With r2SCAN+rVV10, we obtain for tetragonal (P42/nmc) ZrO₂:Mg with Mg at a cation-site fraction of 6.25% and compensating V_O at an O-site fraction of 3.12% (stress-free, Zr₃₀Mg₂O₆₂ SQS supercell, one configuration) an effective number of nearest neighbors of Mg of 5.0, an average length of bonds to Mg of 2.074 Å, an effective number of nearest neighbors of Zr of 6.7, an average length of bonds to Zr of 2.152 Å, an effective number of nearest neighbors of O of 3.4 and an average length of bonds to O of 2.150 Å. Calculations on yttrium monosilicide (Cmcm) (Y-rich by 0.2 at.%) with r2SCAN + dilute-defect thermodynamics (remark: this method missed its lab check on diffusion in compounds) yield an effective diffusion activation energy along [100] at 300 °C, Y vacancy mechanism, sum of formation and migration energies of 5.99 eV, a total effective activation energy Qa for diffusion parallel to the a axis by the Y antisite/vacancy defect pair at 300 °C, sum of formation and migration terms of 3.47 eV and an apparent activation energy of a-axis diffusion by the Y interstitial mechanism at 300 °C, including defect formation and migration of 5.62 eV. With rev-vdW-DF2//r2SCAN+rVV10, we obtain for the reaction MoF6 → MoF6* (between the inhibitors) at a full inhibitor layer of ethanol (bound by EtOH → C2H5O* + ½ H2; 6.7 per nm²) on pristine TiN(100) (surface cell area 1.78 nm²) (remark: not checked against measurements; its electronic state is in doubt; the adsorbed precursor is ionized, so this holds only at about one per cell; the top may be a constrained point on the way into the layer) an activation energy from the adsorbed state of 1.24 eV. With ωB97X-D3(BJ), we obtain for the prereaction complex for the insertion AlF₃(g) + SiCl₂(g) → Al(SiCl₂F)F₂(g) (multiplicity: singlet) an Al–F distance (bond broken in the reaction) of 1.81 Å, an Al-F Mayer bond order (bond broken by the reaction) of 0.60, an Al–Si separation for the bond created by the reaction of 3.02 Å, an Al-Si MBO (bond formed on reaction) of 0.04, a Si–F separation for the bond created by the reaction of 1.85 Å and a Si-F MBO (bond formed on reaction) of 0.57. With r2SCAN, we obtain for a Ga atom (bonded to 4 O; 3.83 Å from the defect) at an O vacancy holding one H (charge -1; as H on metal; the missing O was bonded to 2 Ga and 1 Zn; nearest metals Ga at 1.2 Å, Ga at 1.8 Å, Zn at 2.5 Å, Ga at 3.3 Å and Ga at 3.3 Å) in Ga-Zn-O in the amorphous phase (Ga:Zn at. ratio 5:1) (remark: such values missed their lab check; a learned potential made the glass; metals trap two of the electrons, and in HSE06 such forms are almost never as stable as charge +1) a quadrupole interaction constant C_Q of the ⁷¹Ga nucleus of 16.5 MHz and a quadrupolar asymmetry of 0.69. Calculations on gaseous W(CO)5(OH2)⁻ (doublet, in loosely held pieces, anion of: aquapentacarbonyltungsten) with ωB97X-D3(BJ) yield a shortest W–C interatomic distance of 1.951 Å. Calculations on the reaction Al(acac)Cl2* → Al(acac)Cl* + Cl* on Al/Ir-terminated IrAl(110) (acac: acetylacetonate) with rev-vdW-DF2 yield a TS Al···Cl distance (bond cleavage) of 2.48 Å, an imaginary frequency of the transition state (magnitude, rigid slab) of 46 cm⁻¹, a net adsorbate charge at the transition state from Bader analysis of -1.11 e and a zero-point energy correction to the forward activation energy of -0.02 eV. With r2SCAN, we obtain for an O atom (bonded to 2 In and 2 Zn at 2.01 to 2.26 Å) in amorphous In-Zn oxide (In:Zn = 1:2) (defect-free, quenched sample 2) (remark: such values missed their lab check; a learned potential made the glass) a C_Q (e²qQ/h) of ¹⁷O of 2.19 MHz and a quadrupolar asymmetry of 0.30. Calculations on Sr on Si's site in alpha-Si3N4 (P31c) (on the 6c site with 4 N neighbours at a mean 1.74 Å) with DD-RSH-CAM yield a (+1/0) level relative to the valence band maximum of 1.23 eV and a (+1/0) level's depth below the conduction band minimum of 6.02 eV. Calculations on HfMoGe (Pnma) (at the r2SCAN equilibrium geometry, lattice constants ordered b < a < c) with LAK yield a (ρ₀λ)_a, constant mean free path of 23.1 ×10⁻¹⁶ Ω m², a ρλ along the b axis at constant λ of 28.9 ×10⁻¹⁶ Ω m², a ρ₀λ product along c (constant mean free path approximation) of 22.1 ×10⁻¹⁶ Ω m² and a ratio λ/⟨σ⟩ of mean free path to direction-averaged conductivity (constant λ) of 24.4 ×10⁻¹⁶ Ω m². With optB88-vdW//rev-vdW-DF2, we obtain for Ru(CH2C(CH)CH2) adsorbed on Ru(0001) precovered with 11.8 O per nm² (supercell area of 1.02 nm²) (remark: the same calculation in rev-vdW-DF2 missed its lab check on clean surfaces) a formation energy w.r.t. Ru(s) + CH₄(g) + H₂(g) of 6.11 eV. Calculations on WCl₆ on clean CoSi₂(111) with a Si-Co-Si trilayer termination (molecular adsorption, coverage 0.91 nm⁻²) with vdW-DF2 (remark: at best metastable, as a reacted form is lower in r2SCAN+rVV10) yield a closest bonding distance of adsorbate Cl to surface Si of 2.35 Å. With ωB97X-D3(BJ), we obtain for the gas-phase silylation SiH3Cl + SiH4 → Si2H6 + HCl a ΔS‡ (298 K, 1 bar, singlet path, vs. separated reactants) of -125.0 J/(mol K) and a ΔZPVE from the separated reactants to the singlet TS of -0.5 kJ mol⁻¹. Calculations on (cyclopentadienyl)tris(dimethylamido)hafnium adsorbed on a full inhibitor layer of pivalic acid (bound by tBuCOOH + OH* → C5H9O2* + H2O; 2.8 per nm²) on amorphous SiO₂ surface bearing 4.1 OH groups per nm² (surface cell area 1.45 nm², p = 10 Pa) with transition-state theory on HSE06-D3(BJ)//r2SCAN+rVV10 (remark: not checked against measurements; one patch of a glass that a learned potential made; the slab has a lower form; with estimated vibrations) yield a common logarithm of the fraction of sites occupied by the intact molecule at equilibrium at 250 °C, disregarding reactions of -7.0. With harmonic transition-state theory on RPBE//rev-vdW-DF2, we obtain for the reaction Ni(dmap)2* + H* → Ni(dmap)* + Hdmap* on Ni-terminated δ-Ni2Si(100) (axes b < a < c) (Hdmap: 1-dimethylamino-2-propanol, dmap: 1-dimethylamino-2-propoxide) (remark: a lower path, on which other bonds change too, may exist; only an estimate, as no saddle converged) a 200 °C forward rate constant per site at unit coverages, log10(k/s⁻¹) of 3.4, a 300 °C forward rate constant per site at unit coverages, log10(k/s⁻¹) of 5.2, a 400 °C forward rate constant per site at unit coverages, log10(k/s⁻¹) of 6.4 and a log10 of the backward rate constant in site⁻¹ s⁻¹ at 300 °C and unit coverages of -8.7. Calculations on an S atom (bonded to 2 H, and to Al of the surface; donating an H bond to F) of intact adsorbed H2S on non-crystalline Al₂O₃ carrying 7.2 fluorine atoms per nm² of surface (0.90 nm⁻² coverage) with r2SCAN ΔSCF on r2SCAN+rVV10 geometries (remark: not checked against measurements; one small patch, and a learned potential made the glass; the surface is metastable, as it has a lower form; a bond of the surface opens) yield a S 2p3/2 CLS relative to S coordinated to 2 H in an isolated H₂S molecule of 0.93 eV, an initial-state contribution to the sulfur 2p3/2 chemical shift from sulfur with 2 bonded hydrogen neighbours in H₂S vapour of 2.16 eV and a final-state relaxation contribution to the S 2p3/2 chemical shift from sulfur bonded to 2 hydrogen atoms in the free H₂S molecule of -1.23 eV. Calculations on a-In-Ga-Zn-O (In:Ga:Zn = 3:2:1) containing an F_i defect (fluoride site at q = -1, bond lengths F–Ga 1.91 Å and F–In 2.49 Å, EF at the CBM, referenced to ½F₂) with DD-PBE0 (remark: a learned potential made the glass; not checked against measurements; one site in one model) yield a charged-state formation energy (q = -1) of -3.73 eV. Calculations on the gas-phase reaction Si(CH3)2(N(CH3)2)2 + Si(NH2)(OSiH3)3 → Si(CH3)2(N(CH3)2)(NHSi(OSiH3)3) + HN(CH3)2 (second reactant: a molecular model of an amino group on oxide; surface modeled: silicon oxynitride) with transition-state theory with Eckart tunneling on ωB97M-V//ωB97X-D3(BJ) (remark: not checked against measurements) yield a log10 of the fraction of collisions leading to reaction at 100 °C (high-pressure limit) of -23.3, a log10 of the fraction of collisions leading to reaction at 200 °C (high-pressure limit) of -20.3, a log10 of the fraction of collisions leading to reaction at 300 °C (high-pressure limit) of -18.3 and a log10 of the fraction of collisions leading to reaction at 400 °C (high-pressure limit) of -16.8. Calculations on ZrCl4 adsorbed on Si-terminated ZrSi2(021) (axes c < a < b) with rev-vdW-DF2 (remark: this method missed its lab check on binding energies) yield a harmonic Gibbs free energy of adsorption at 10 Pa and 200 °C of -0.26 eV, a harmonic Gibbs free energy of adsorption at 10 Pa and 300 °C of 0.01 eV and a harmonic Gibbs free energy of adsorption at 10 Pa and 400 °C of 0.28 eV. With r2SCAN on r2SCAN+rVV10 geometries, we obtain for a Si atom (in C3H9Si; bonded to 3 C, and to Si of the surface) of reacted SiHMe3 (split into C3H9Si (on Si and Ti) and H (on Si and Ti)) on clean C54 TiSi₂(001) surface (0.64 nm⁻² coverage) (remark: the thin slab distorts; the surface is metastable, as it has a lower form; other products may be lower) a Bader effective charge of silicon in the ground state of 1.99 e, a Si Bader charge (core-hole state, incl. hole charge) of 1.00 e and a Bader electrons gained by the adsorbate upon core-hole creation (overestimates the charge transfer) of 0.95. Calculations on an adlayer of (CH3)3CN on Si-terminated NbSi2(10-12) (1.53 nm² cell) with rev-vdW-DF2 yield an electron work function at a surface coverage of 2.6 nm⁻² of 3.61 eV, a Bader net charge per adsorbed species (mean) at 2.6/nm² of -1.37 e, an electron work function at a surface coverage of 3.3 nm⁻² of 3.59 eV, a Bader net charge per adsorbed species (mean) at 3.3/nm² of -1.28 e, an electron work function at a surface coverage of 3.9 nm⁻² of 3.37 eV and a Bader net charge per adsorbed species (mean) at 3.9/nm² of -1.38 e. Calculations on the gas-phase dissociative ionization e⁻ + HfCl4(NMe3) → HfCl4⁺ + NMe3 + 2 e⁻ with B2GP-PLYP-D3(BJ)//ωB97X-D3(BJ) (remark: not checked against measurements) yield an Eth (thermochemical, 0 K) of 12.60 eV. Calculations on a regular Si-Si bond near the interface of SiO2 on Si(001) (0.2 Å into the amorphous SiO2 from interface 2, total charge 0, reaction: Si-Si + HCl → Si-Cl + H-Si) with RPBE (remark: one path at one site in one model; an end point may not be fully relaxed; more than one step, with one saddle converged; not checked against measurements) yield an apparent activation energy relative to the separated neutral site and gas-phase HCl of 3.57 eV. Calculations on an isolated slab with 7 metal-atom layers built from bulk P21/c ZrO₂ in the (101) orientation (adsorbate-free) with r2SCAN+rVV10 (remark: not checked against measurements) yield a surface stress σs parallel to the 5.23 Å side of the cell (+ tensile, − compressive) of 1.73 N/m, an in-plane surface stress normal to the 5.23 Å lattice vector (positive = tensile) of -0.02 N/m and an abs. shear surface stress (along the 5.23 Å cell axis) of 1.19 N/m.